Computed values

compound; system; method; remark; spin-only total magnetic moment of the supercell, charge state +2 [Bohr magnetons]; shortest interatomic distance from the C atom to a bonded neighbor, C, charge state +2 [angstrom]; atomic charge of C in the intrinsic atomic orbital basis, charge state +2 [e]
interstitially incorporated C close to where the SiO₂ film meets the 4H-SiC(112̄0) substrate; 0.7 Å into the 4H-SiC from interface 2, bonded to 1 C + 3 Si at charge +2, bonded to 1 C + 3 Si at charge -2; HSE; "one site in one model; its depth differs with its charge"; 0.00; 1.403; -0.69